Computed values

## aqueous half-reaction [Cu(OH)(H2O)5]²⁺ + H⁺ + e⁻ ⇌ [Cu(H2O)6]²⁺
PBE0-D3(BJ)/SMD//B3LYP-D4 with no outer waters results
remark: the same calculation in ωB97M-V/SMD missed its lab check; the method's mean absolute error on like measurements is 0.38 V; a ligand is largely a radical, so the oxidation state is only formal
standard reduction potential vs. SHE: 2.77 V

## aqueous half-reaction [WO(OH)2(H2O)3]²⁺ + e⁻ ⇌ [WO(OH)2(H2O)3]⁺
ωB97M-V/SMD//B3LYP-D4 with no outer waters and a literature proton hydration energy results
remark: this method missed its lab check; the method's mean absolute error on like measurements is 0.49 V
standard reduction potential vs. SHE: 0.64 V